First-principles data

- Zn_3/Si(100)-p(2×2), clean, asymmetric dimers, lowest-energy 2D structure, lying flat: r2SCAN+rVV10 (remark: may include a change of the surface itself) closest Zn···Zn contact within the cluster 2.47 Å, min. distance to a surface silicon atom 2.35 Å, Bader net charge on the supported cluster (positive = electron-deficient) 0.49 e, total Hirshfeld spin moment of the cluster 0.0 μ_B, adhesion energy of the cluster to the support, without cluster relaxation energy (positive = attractive) 4.51 eV
- 6-atom Zn cluster on the Ag(111) surface, lowest-energy non-flat-lying structure: r2SCAN+rVV10 closest Zn···Zn contact within the cluster 2.49 Å, min. distance to a surface silver atom 2.57 Å, Bader net charge on the supported cluster (positive = electron-deficient) 0.66 e, total Hirshfeld spin moment of the cluster 0.0 μ_B, adhesion energy of the cluster to the support, without cluster relaxation energy (positive = attractive) 6.57 eV
- Zn_4 on single-layer MoTe₂, lowest-energy non-flat-lying structure: r2SCAN+rVV10 closest Zn···Zn contact within the cluster 2.57 Å, min. distance to a surface tellurium atom 3.09 Å, Bader net charge on the supported cluster (positive = electron-deficient) 0.12 e, total Hirshfeld spin moment of the cluster 0.0 μ_B, adhesion energy of the cluster to the support, without cluster relaxation energy (positive = attractive) 0.64 eV
- a 3-atom Zn cluster on bare InP(110), lowest heaped or upright form: r2SCAN+rVV10 closest Zn···Zn contact within the cluster 2.50 Å, min. distance to a surface phosphorus atom 2.42 Å, Bader net charge on the supported cluster (positive = electron-deficient) 0.44 e, total Hirshfeld spin moment of the cluster 0.0 μ_B, adhesion energy of the cluster to the support, without cluster relaxation energy (positive = attractive) 2.64 eV